Simulation summary

Q: What does HSE06 ΔSCF on r2SCAN+rVV10 geometries give for an Al atom (in C2H6Al; bonded to 2 C, and to 2 O of the surface) of reacted AlMe3 (split into C2H6Al (on O) and CH3 (on Ga)) on non-crystalline InGaZnO4 carrying 6.9 OH per nm² of surface (at a coverage of 0.86/nm²) (remark: not checked against measurements; one small patch, and a learned potential made the glass; the surface is metastable, as it has a lower form; other products may be lower)?
A: The Al 2p3/2 binding energy shift relative to Al bonded to 3 C in gas-phase trimethylaluminum is -1.48 eV.

Q: What does ωB97M-V//r2SCAN+rVV10 give for SiMe3(OMe) adsorbed on α-cristobalite SiO2(101) with 2.4 OSiMe3 and 2.4 OH per nm² (molecular adsorption, coverage 0.61 nm⁻²) (remark: not checked against measurements; distant slab atoms move, so it may depend on the cell's size; one of several forms of this termination)?
A: The adsorption energy, defined as E(adsorbate/surface) − E(surface) − E(free adsorbate) is -0.69 eV.